ScGe2 in Cmcm, +1% biaxial strain in the (001) plane
functional: r2SCAN meta-GGA
remark: without LO-TO splitting
top zone-centre optical mode: 266 cm-1

Rb₂LiAlF₆ in P3̄m1
functional: DFT (PBEsol)
elastic stiffness constant C13: 1.88 GPa
elastic stiffness constant C33: 83.58 GPa
elastic stiffness constant C44: 1.78 GPa
Poisson's ratio (Hill): 0.339

BaCaAg₂Sn₂ in Imm2, -2.25% biaxial strain in the (100) plane, other dimensions held
functional: DFT (PBEsol)
lowest q = 0 optical phonon frequency ν_opt (minus sign if imaginary): 55.95 cm-1

InGaAl₄N₅As in Cm
functional: PET-OMat-S (machine-learned potential)
V/N: 13.2 A^3/atom